First-principles data

We ran ωB97M-V//r²SCAN+rVV10 on the reaction [C2H5O]* + Hf(NEtMe)4 → NEtMe* + [C2H5O]Hf(NEtMe)3 (Hf(NEtMe)4 = tetrakis(ethylmethylamido)hafnium) at a full inhibitor layer of ethanol (bound by EtOH + OH* → C2H5O* + H2O; 5.9 per nm²) on a-HfO₂ slab with 6.7 surface OH per nm² (cell footprint 1.19 nm²) (remark: not checked against measurements; crowded by its periodic images; from a constrained structure, not a true saddle; one patch of a glass that a learned potential made) and found that its activation barrier (from the adsorbed state) is 2.67 eV.

When dicobalt hexacarbonyl tert-butylacetylene adsorbed on a full inhibitor layer of (dimethylamino)trimethylsilane (bound by SiMe3(NMe2) + H* → SiC3H9* + C2H7N; 2.8 per nm²), less one molecule per cell, on a-SiO₂ slab with 4.1 surface OH per nm² (cell footprint 1.45 nm²) is calculated with optB88-vdW//r²SCAN+rVV10 (remark: not checked against measurements; one patch of a glass that a learned potential made; the slab has a lower form), the molecular adsorption energy (negative if bound) is -1.18 eV.

When the reaction Ru(EtCp)(NC4H4) → C11H12NRu* + H* (by C-H scission, on the surface's metal atoms; Ru(EtCp)(NC4H4) = (ethylcyclopentadienyl)(pyrrolyl)ruthenium) at a full inhibitor layer of butanethiol (bound by BuSH → C4H9S* + ½ H2; 5.6 per nm²), less one molecule per cell, on pristine TiN(100) (cell footprint 1.78 nm²) is calculated with optB88-vdW//r²SCAN+rVV10 (remark: not checked against measurements; from a constrained structure, not a true saddle; the reference layer relaxed to a lower form), the transition-state energy (relative to the separated reactants) is 3.84 eV, the activation barrier (from the adsorbed state) is 4.57 eV and the shift of the transition-state energy by the inhibitor (inhibited less uninhibited surface, each at its best site) is 4.42 eV.

We ran r²SCAN+rVV10 on the reaction SiH3(NSi2H6) → SiH2(NSi2H6)* + H* at a full inhibitor layer of aniline (bound by aniline → C6H6N* + ½ H2; 5.4 per nm²), less one molecule per cell, on clean Cu(111) (cell footprint 1.48 nm²) (remark: not checked against measurements; an unconfirmed saddle; the top may be a constrained point on the way into the layer) and found that its transition-state energy (relative to the separated reactants) is -0.03 eV, its activation barrier (from the adsorbed state) is 0.30 eV and its shift of the transition-state energy by the inhibitor (inhibited less uninhibited surface, each at its best site) is 1.26 eV.

When the reaction [C3H4F3S]* + Hf(NMe2)4 → NMe2* + [C3H4F3S]Hf(NMe2)3 (Hf(NMe2)4 = tetrakis(dimethylamido)hafnium) at a full inhibitor layer of CF3C2H4SH (bound by CF3C2H4SH → C3H4SF3* + ½ H2; 6.1 per nm²) on bare W(110) (1.48 nm² cell, gas at 10 Pa) is calculated with transition-state theory on rev-vdW-DF2//r²SCAN+rVV10 (remark: not checked against measurements; an inhibitor lifts off the surface, over an unknown barrier; from a constrained structure, not a true saddle; the final products' energy is unknown; with estimated vibrations), the log10 of the net rate per site in s⁻¹, ignoring competing reactions (150 °C) is -120.1, the log10 of the net rate per site in s⁻¹, ignoring competing reactions (250 °C) is -98.5 and the log10 of the net rate per site in s⁻¹, ignoring competing reactions (350 °C) is -83.7.

When RuO4 adsorbed on a full inhibitor layer of (dimethylamino)dimethyl(octyl)silane (bound by SiMe2(nOct)(NMe2) → SiC12H28N* + ½ H2; 1.9 per nm²) on clean Ru(0001) (cell footprint 1.57 nm²) is calculated with r²SCAN+rVV10 (remark: not checked against measurements; the adsorbed precursor is ionized, so this holds only at about one per cell; the inhibitors move aside, over an unknown barrier), the molecular adsorption energy (negative if bound) is -1.19 eV.